First-principles data

Task: estimate the DFT-PBE result for ZrTiSi2O8 [I-4, tetragonal].
Answer: volume 10 Å³/atom

Q: What does DFT-PBE give for InCuAu [P3m1, trigonal]?
A: The volume is 18 Å³/atom.